DFT results

Formula  Theory  net change in energy since the start [eV]
Si: silicon with 1 Ga added and 3 Si removed, structure 2bb3f2  r²SCAN  -0.64